At the GFN1-xTB (tight binding) level, SnSi<sub>7</sub>Ge<sub>8</sub> (space group #115) (+4.5% shear strain between [001] and [100]) shows an energy difference ΔE with respect to the unstrained lattice of 6.350 meV/atom and a shear stress of 1.921 GPa.

At the DFT (PBEsol) level, hexagonal close-packed La shows a density of states within about 0.2 eV of the Fermi energy of 1.833 states/eV per atom and a Fermi-surface average of v<sub>F</sub> of 3.779 10⁵ m/s.